tetragonal PbTiO3 in P4mm, No. 99, Re on the Pb site (Re_Pb) by HSE06 (remark: this charge state isn't settled) → distance from the Re atom to its nearest neighbour, O (charge +4) 1.66 Å, displacement of the Re atom from the lattice site (charge +4) 0.82 Å, distance from the Re atom to its nearest neighbour, O (charge +2) 1.94 Å, displacement of the Re atom from the lattice site (charge +2) 0.63 Å, distance from the Re atom to its nearest neighbour, O (charge 0) 2.02 Å, displacement of the Re atom from the lattice site (charge 0) 1.50 Å